DFT results

Within r2SCAN on HSE06 geometries, W on Si's site in diamond cubic Si in Fd-3m (charge 0, spin 1, about Td symmetry) is found to have a net spin magnetization summed over all Si sites of 0.48 electrons and a net spin magnetization summed over all W sites of 1.52 electrons.